First-principles data

vapor-phase exchange reaction of MoOCl$_3$ with SiH$_3$N(CH$_3$)$_2$ yielding MoO(N(CH$_3$)$_2$)Cl$_2$ + SiH$_3$Cl; ωB97M-V//ωB97X-D3(BJ); Eckart tunnelling factor κ at 100 °C for the highest TS 1; Eckart tunnelling factor κ at 200 °C for the highest TS 1; Eckart tunnelling factor κ at 300 °C for the highest TS 1; Eckart tunnelling factor κ at 400 °C for the highest TS 1
MoOF$_4$ + SiH$_4$ → MoH(SiH$_3$O)F$_4$ (addition, gas phase); ωB97M-V//ωB97X-D3(BJ); Eckart tunnelling factor κ at 100 °C for the highest TS 1.1; Eckart tunnelling factor κ at 200 °C for the highest TS 1.1; Eckart tunnelling factor κ at 300 °C for the highest TS 1; Eckart tunnelling factor κ at 400 °C for the highest TS 1